## gas-phase dissociation ZrCl2(NMe2) → ZrCl(NMe2) + Cl
CCSD(T)//ωB97X-D3(BJ) results
remark: not checked against measurements; a ground state's spin is unsure
bond cleavage energy at 0 K: 5.49 eV

## the gas-phase abstraction HfI4 + H → HfI3 + HI
transition-state theory with Eckart tunneling on PW6B95-D3(BJ)//ωB97X-D3(BJ) results
remark: not checked against measurements; a lower saddle may exist; part of the path wasn't followed, so the barrier may be higher; strong spin-orbit coupling is left out
log10 rate constant (cm3 molecule-1 s-1, 100 °C, high-P limit): -16.0
log10 rate constant (cm3 molecule-1 s-1, 200 °C, high-P limit): -14.5
log10 rate constant (cm3 molecule-1 s-1, 300 °C, high-P limit): -13.6
log10 rate constant (cm3 molecule-1 s-1, 400 °C, high-P limit): -12.9

## gaseous BrF5⁻, doublet, anion of: bromine pentafluoride
ωB97X-D3(BJ) results
zero-point vibrational energy: 0.234 eV
lowest harmonic vibrational frequency: 123 cm^-1
highest harmonic vibrational frequency: 555 cm^-1

## freestanding corundum-type Al₂O₃ (α phase, R3̄c) nanosheet with (0001) faces and a thickness of 4 cation layers, 4.8 x 4.8 x 13.0 Å reference cell for hkl, uncovered surfaces
HSE06 on r2SCAN+rVV10 geometries results
remark: this method missed its lab check; the k-mesh can miss a band edge
IP (bulk VBM, average of both sides): 7.34 eV

## the reaction Ni(CH3NC(CH3)NCH2)(Me-amd)* → Ni(Me-amd)* + CH3NC(CH3)NCH2* on Al/Ni-terminated NiAl(110), Me-amd: N,N'-dimethylacetamidinate
RPBE//rev-vdW-DF2 results
remark: this method puts whole depositions too far uphill
ΔE of reaction with adsorbates at infinite separation: -0.80 eV

## InGaZnO₄ (amorphous), In atom (bonded to 5 O at 2.04 to 2.60 Å), undefected host, quenched structure no. 7
HSE06 on r2SCAN geometries results
remark: such values missed their lab check, which had only other elements; a learned potential made the glass
nuclear quadrupole interaction constant C_Q(¹¹⁵In): -308 MHz

## β-Si₃N₄ (0001) surface with OH and NH densities of 6.0 and 6.0 nm⁻², respectively, reaction O-H* + HfCl4 → O-HfCl3* + HCl (first ligand exchange), lateral cell area of 1.50 nm²
HSE06-D3(BJ)//r2SCAN+rVV10 results
remark: r2SCAN+rVV10 missed its lab check on barriers; a lower path may exist
ΔE‡ (from the adsorbed state): 1.17 eV
apparent activation energy (TS relative to the separated reactants): 0.02 eV
reverse barrier relative to an intermediate state: 0.59 eV
overall activation energy, largest rise from any state to a later one, with desorption included: 1.32 eV

## Ge(100)-(2×1), with one OH and one H on each dimer, and every OH on the same side of the row, etch step (*Ge)2(*GeH)Ge(OH) + HF(g) + H2O(g) → (*Ge)2(*GeH)GeF + H2O(g) + H2O(g) (HF replacing OH, with H2O as the proton's relay), at a site where one Ge atom starts bonded to O at 1.80, Ge at 2.44, Ge at 2.45, Ge at 2.51 Å, 1.28 nm² cell
ωB97M-V//r2SCAN+rVV10 results
remark: r2SCAN+rVV10 missed its lab check on barriers
barrier height measured from the adsorbed state: 0.59 eV
energy of the transition state relative to the isolated reactants: -0.73 eV
E_TS − E_products(ads): 0.45 eV
overall energy barrier, desorption included (largest energy rise from any state to any later state): 1.05 eV